With hybrid DFT (HSE06), we obtain for Mg4Pt2GaPb [P-6m2] (remark: doubtful: it includes the strain energy of another functional's geometry) an enthalpy of formation of -0.60 eV atom⁻¹.
With DFT (r2SCAN), we obtain for Ta3Sb [Pm-3n] an enthalpy of formation of -0.15 eV atom⁻¹.